DFT results

crystal, symmetry, system, method, remark, result
"ZrO2(-111) (monoclinic phase, bare surface)", -, "ligand transfer O* + CF4 → O-CF3* + F*, which hands F to a top Zr atom (originally bonded to 6 O), A = 1.33 nm² per surface cell", r2SCAN+rVV10, a lower form of the product was probably missed, bond distance of the new F–Zr bond in the final state 1.93 Å; bond distance of the new C–O bond in the final state 1.32 Å
reaction Rh(CH2CHCHCH2)(Cp)* → Rh(Cp)* + CH2CHCHCH2* on Rh(211) precovered with 11.2 H per nm², -, lateral cell area: 1.78 nm², harmonic transition-state theory on r2SCAN+rVV10//rev-vdW-DF2, "the same calculation in rev-vdW-DF2 missed its lab check on clean surfaces' barriers; the slab's lower magnetic state isn't used; may be too fast, as any rise to the separated fragments isn't counted", "base-10 logarithm of the forward reaction rate constant in s⁻¹ at 200 °C 13.0; base-10 logarithm of the forward reaction rate constant in s⁻¹ at 300 °C 13.1; base-10 logarithm of the forward reaction rate constant in s⁻¹ at 400 °C 13.1; log10 of the reactive uptake coefficient at 300 °C, excluding site blocking by the layer 0.0"
"indium-doped HfO2, antipolar orthorhombic phase (Pbca), 6.25% of cation sites doped, 1.56% of oxygen sites vacant as compensation", -, "in-plane cell vectors of the polar phase's (001) plane scaled by -2% biaxial strain, own orientation of lowest energy, one special quasi-random Hf30In2O63 cell", r2SCAN+rVV10, -, effective coordination of In atoms 6.4; mean interatomic distance from In to its bonded neighbors 2.184 Å; effective coordination of Hf atoms 6.7; mean interatomic distance from Hf to its bonded neighbors 2.129 Å; effective coordination of O atoms 3.4; mean interatomic distance from O to its bonded neighbors 2.131 Å
amorphous SiO2 slab bearing 4.1 OH per square nanometer of surface, -, "band of the Si-O stretch of OH bonded to Si (mixed with the bend of OH bonded to Si; motion of the slab's own bonds; the highest in wavenumber of 3 such; one mode per cell) at the reacting site before the step O-H* + O-SiMe2(NMe2)* → (O)2SiMe2* + HNMe2 (earlier: SiMe2(NMe2)2 binds at O-H and loses NMe2 as HNMe2), A_cell = 1.5 nm²", rev-vdW-DF2, "not checked against measurements; one small patch, and a learned potential made the glass", IR intensity per cell with the field normal to the surface 0.4 km/mol
Al(MeCp)I2 adsorbed on Al-terminated D023-ZrAl3(110), -, -, rev-vdW-DF2, "this method missed its lab check on binding energies; some starts fell apart, so it may be short-lived", Gibbs adsorption energy within the harmonic approximation at 200 °C and 10 Pa -1.10 eV; Gibbs adsorption energy within the harmonic approximation at 300 °C and 10 Pa -0.81 eV; Gibbs adsorption energy within the harmonic approximation at 400 °C and 10 Pa -0.53 eV
the reaction H2* → 2 H* on Ni-terminated δ-Ni2Si(100) (axes b < a < c) precovered with 13.4 Si per nm², -, 1.05 nm² cell, rev-vdW-DF2, this method missed its lab check on clean surfaces' barriers, activation barrier relative to the adsorbed reactant 0.75 eV; transition-state energy referenced to the vapor-phase reactant 0.67 eV
"Zn-site-doped InGaZnO4 (R3m, Zr/(Zr + Zn) = 4 at.%, N_Zr = 4.9×10²⁰ cm⁻³)", -, "periodically doped crystal, Ga and Zn segregated by layer, neutral dopants, cell held at the pristine r2SCAN size and shape, no spin-orbit interaction", r2SCAN, not checked against measurements, "doping-induced valence band edge shift (aligned at the host cores) -0.029 eV; band-unfolding weight of the VBM state 84 %; zirconium character of the valence band edge 0.1 %; ΔE_CBM (doped minus undoped, host cores aligned) -0.025 eV; spectral weight PKm(k) of the conduction band edge state 99 %; Zr contribution to the conduction band minimum 0.3 %"
wurtzite AlN, -, "lithium at the aluminum position, charge -1, spin 1/2, about C3v symmetry, nucleus: Al with 4 N at 1.85 to 1.91 Å, 4.92 Å from the atom with the most spin, mean of 3 alike", r2SCAN on HSE06 geometries, the isotropic part lacks core polarization, ²⁷Al isotropic hyperfine coupling constant 1.37 MHz; b(²⁷Al) = (A∥ − A_iso)/2 0.78 MHz
a-ZrO2 on a-Al2O3, -, Zr atom (bonded to 7 O at 2.03 to 2.60 Å; 2.4 Å from the defect's centre; 3.9 Å into the amorphous ZrO2 from the interface) at an O vacancy (charge 0; 4.1 Å into the amorphous ZrO2 from the interface) in a stack, r2SCAN ΔSCF on HSE06 geometries, atoms' shifts narrowly missed their lab check; one small model of the interface; includes a wider rearrangement of the stack, ΔBE(Zr 3d) vs. the interior mean of defect-free amorphous ZrO2 -1.41 eV
F/a-HfO2 at 6.7 F atoms nm⁻², -, "surface Hf atom (bonded to 3 O and 4 F, and to Cl of the adsorbate; 2.7 Å below the adsorbate-free surface's top heavy atom) beside intact adsorbed HCl, adsorption density 0.84 nm⁻²", r2SCAN+rVV10, "one small patch, and a learned potential made the glass; the surface is metastable, as it has a lower form; at best metastable, as a reacted form is lower", d_min(Hf–O) 1.98 Å; max. Hf-O bond distance 2.04 Å; d_min(Hf–F) 2.18 Å; max. Hf-F bond distance 2.56 Å; surface–adsorbate Hf–Cl bond length 2.84 Å
the reaction Ti(N(CH3)2)Cl* → TiCl* + N(CH3)2* on Si/Ti-terminated C54-TiSi2(131) (axes a < b < c), -, -, harmonic transition-state theory on RPBE//rev-vdW-DF2, the saddle has no imaginary mode on a rigid slab, "base-10 logarithm of the forward reaction rate constant in s⁻¹ at 200 °C 0.1; base-10 logarithm of the forward reaction rate constant in s⁻¹ at 300 °C 2.3; base-10 logarithm of the forward reaction rate constant in s⁻¹ at 400 °C 3.9; log10(k_rev/s⁻¹) at 300 °C, per site at unit coverages 9.6"
reaction NiCp(NO)* → Ni(cyclo[CCHCHCHCH])(NO)* + H* on Al/Ni-terminated NiAl(110) precovered with 4.3 C2H5 per nm², -, lateral cell area: 0.94 nm², harmonic transition-state theory on r2SCAN+rVV10//rev-vdW-DF2, "the same calculation in rev-vdW-DF2 missed its lab check on clean surfaces' barriers; the layer rearranges into a higher form than its reference, and a lower one may exist; the barrier may be too high, as the path starts above the reactants' lowest state; may be too fast, as any rise to the separated fragments isn't counted", base-10 logarithm of the forward reaction rate constant in s⁻¹ at 200 °C -4.7; base-10 logarithm of the forward reaction rate constant in s⁻¹ at 300 °C -1.6; base-10 logarithm of the forward reaction rate constant in s⁻¹ at 400 °C 0.6
4H-SiC, -, "defect pair of interstitial fluorine and fluorine at the carbon position, at the k site of C, total magnetic moment 0 μ_B for q = +2 and 1 μ_B for q = +1", HISS, -, "total mass-weighted distortion ΔQ (+2/+1) 0.50 amu^½ Å; max. atomic displacement, +2/+1 0.03 Å"
ZrSiO4 (amorphous), -, "reaction Si-O + H2 → Si-H + H-O of one molecule with one Si-O bond, one 1.64 Å bond taken as typical, in a 120° Si–O–Si linkage with 4 O on the attacked Si and 2 Si on the leaving-group O, once the product has formed", r2SCAN+rVV10, a learned potential made the glass; other bonds change too, net charge on the attacked Si by Bader partitioning 3.10 e; net Bader charge on the departing O -1.45 e; Bader charge q of the attacking H from the incoming molecule -0.65 e; net atomic charge of the transferred H from Bader analysis 0.65 e
Ta, Im-3m, "cadmium diffusion via vacancies, substitutional on the Ta site, paired with V_Ta", optB86b-vdW on r2SCAN geometries, the same calculation in r2SCAN missed its lab check on differences between solutes, intrinsic diffusion activation energy (equilibrium vacancies) 3.80 eV; Q at fixed vacancy concentration 0.62 eV
amorphous InGaO_x (In/Ga = 1/2), -, "O atom (bonded to 2 In and 1 Ga; 2.87 Å from the defect) at an O vacancy with two H 3.5 and 4.1 Å away (charge 0; as two H on metals; the missing O was bonded to 1 In and 2 Ga; the metals nearest to the vacant site are Ga at 2.0 Å, In at 2.0 Å, Ga at 2.3 Å, In at 3.0 Å and In at 3.5 Å)", r2SCAN, not checked against measurements; a learned potential made the glass; with the core hole its sign may differ, "O 1s binding energy shift in the initial-state approximation, relative to the O mean in the pristine film -0.57 eV; ΔEB(O 1s, initial state) with respect to the same site in the defect-free cell -0.04 eV"
wurtzite Ga0.67Sc0.33N(0001) sandwiched between short-circuited Zr-terminated ZrB2(0001) electrodes, -, "8 cation layers, chemically ordered alloy with zigzag chains of the minority cation, AlB2-structured ZrB2 strained to fit the film, single ferroelectric domain", PBEsol with a finer k-mesh on r2SCAN+rVV10 geometries, "the same calculation in HSE06 missed its lab check; an interface reacted; carriers spilled into the film in r2SCAN+rVV10, so barriers and fields reflect a pinned band edge, not the interface", n-type SBH (polarization away from the interface) -0.29 eV; electron Schottky barrier height with polarization pointing toward the interface 1.31 eV; hole SBH at the interface on the tail side of the polarization vector 3.33 eV; Φp (P pointing toward the interface) 1.73 eV
interstitial H in amorphous In-Si oxide (In:Si = 5:1), -, mean over samples, HSE06 + transition-state theory with r2SCAN prefactors, "a learned potential made the glass; the activation energy is too high, to judge by measurements on In-Ga-Zn oxides", "log10 defect diffusivity (cm²/s), 100 °C, EF at conduction band minimum, trapping at q = -1 -19.2; log10 defect diffusivity (cm²/s), 200 °C, EF at conduction band minimum, trapping at q = -1 -15.4; log10 defect diffusivity (cm²/s), 300 °C, EF at conduction band minimum, trapping at q = -1 -13.0; log10 defect diffusivity (cm²/s), 400 °C, EF at conduction band minimum, trapping at q = -1 -11.2"
Al7BN8, Cm, "Bi on Al's site, an ordered alloy, on the 4b site with 4 N neighbours at a mean 1.88 Å", HSE06, -, most positive stable charge 2 e
amorphous GaZnO_x (Ga/Zn = 5/1), -, "H atom (neighbours Zn at 1.68 Å (which has 4 O), Ga at 1.73 Å (5 O); nearest O at 2.53 and 2.54 Å) at interstitial H (charge -1; as H on metal; nearest metals Zn at 1.7 Å, Ga at 1.7 Å, Zn at 2.8 Å, Ga at 3.1 Å and Ga at 3.1 Å)", r2SCAN, "such values missed their lab check, which had only other elements; a learned potential made the glass; usually not the lowest form at this charge; the sign means little, as η is near 1", ²H quadrupole coupling constant C_Q 0.046 MHz; electric field gradient asymmetry parameter 0.91
"Co(CH2CHCH2)(CO)2 + CH3CH2I → Co(CH2CHCH2)(C2H5)I(CO)2 (gas phase, oxidative addition)", -, -, PBE0-D3(BJ)//ωB97X-D3(BJ), the same calculation in ωB97M-V missed its lab check on activation energies; backside and radical paths weren't searched, enthalpy barrier at 298 K with respect to the free reactants on the singlet potential energy surface 111.0 kJ/mol
Ir, Fm-3m, "osmium diffusion via vacancies, substitutional on the Ir site, paired with V_Ir", PBEsol on r2SCAN geometries, not checked against measurements, "barrier to long-range 3D migration 3.34 eV; highest saddle-point energy for solute jumps, relative to the most stable solute–vacancy pair 3.34 eV; vacancy–solute binding energy, positive for attraction -0.03 eV"
amorphous GaZnO_x (Ga/Zn = 1/1), -, "O atom (bonded to 2 Ga and 1 Zn; 2.85 Å from the defect) at interstitial H (charge -1; as a hydroxyl; nearest metals Zn at 2.3 Å, Zn at 2.5 Å, Zn at 2.6 Å, Zn at 2.6 Å and Ga at 2.8 Å)", LAK on r2SCAN geometries, such values missed their lab check; a learned potential made the glass; metals trap two of the electrons, oxygen-17 quadrupolar coupling C_Q 5.53 MHz
clean α-Al2O3(1-102) surface, -, "ordered monolayer of the thiol C6H6S (R-SH → RS* + H*, R = phenyl, H* on a surface anion), 4.11 × 10¹⁴ molecules/cm², 2 per cell", rev-vdW-DF2, -, average number of molecule–surface bonds 1 per molecule; bond length ⟨r(S_mol–Al_surf)⟩ 2.33 Å
diamond cubic Si, Fd-3m, "defect pair of a substitutional tellurium atom and a substitutional tellurium atom, charge +1, spin 1/2, about C3v symmetry, nucleus: Si with 4 Si at 2.35 to 2.36 Å, 4.49 Å from the atom with the most spin, mean of 3 alike", HSE06, probably depends on the cell's size; the isotropic part lacks core polarization, ²⁹Si isotropic hyperfine coupling constant -18.3 MHz; anisotropic ²⁹Si hyperfine constant b (A∥ = a + 2b) -0.23 MHz
transition state for the oxidative addition reaction RhCl3 + HBr → RhHBrCl3 in the gas phase, -, via the spin-triplet route, ωB97X-D3(BJ), -, length of the Br-H bond being cleaved 1.91 Å; MBO(Br–H) for the breaking bond 0.29; length of the forming Rh–Br bond 2.39 Å; Mayer bond order between the bond-forming Rh and Br atoms 0.82; length of the forming Rh–H bond 1.55 Å; Mayer bond order between the bond-forming Rh and H atoms 0.67
rhombohedral LiNbO3, R3c, "selenium at the oxygen position, atoms exchanged with reservoirs of the pure elements", r2SCAN with HSE06 band edges, not checked against measurements, formation energy with the Fermi level at midgap 4.86 eV; preferred defect charge q with the electron chemical potential at mid-gap 2 e
amorphous InZnO_x (In/Zn = 2/1), -, "In atom (bonded to 6 O; 3.84 Å from the defect) at an O vacancy (charge +2; the missing O was bonded to 3 In and 1 Zn; nearest metals In at 2.0 Å, Zn at 2.4 Å, In at 2.5 Å, In at 2.6 Å and Zn at 3.2 Å)", HSE06 on r2SCAN geometries, "such values missed their lab check, which had only other elements; a learned potential made the glass", ¹¹⁵In C_Q 186 MHz
the reaction Al(acac)(CH3)2* → Al(CH3)2* + acac* on Al/Ru-terminated RuAl(110), -, acac: acetylacetonate, optB88-vdW//rev-vdW-DF2, this method puts whole depositions too far uphill, reaction energy with each species adsorbed separately 0.69 eV
Ta2C, P-3m1, "sodium diffusion via vacancies, substitutional on the Ta site, paired with V_Ta", optB86b-vdW on r2SCAN geometries, not checked against measurements, "vacancy–solute binding energy, positive for attraction 1.33 eV"
α-AlF3(01-12) with one added AlF3 unit, -, "reaction Al(CH3CN)* + CH3CN(g) → Al(CH3CN)2* at the added Al atom (originally bonded to 5 F), 1.92 nm² cell", RPBE//r2SCAN+rVV10, not checked against measurements; a state may be metastable, reaction energy of the ligand's uptake -0.99 eV
amorphous In-Ga oxide (In:Ga = 2:1), -, "O atom (neighbours In at 2.04 Å (which has 5 O), In at 2.15 Å (6 O), In at 2.31 Å (6 O)), defect-free, quenched sample 3", r2SCAN, not checked against measurements; a learned potential made the glass, "O 1s binding energy shift in the initial-state approximation, relative to the O mean in the pristine film -0.37 eV"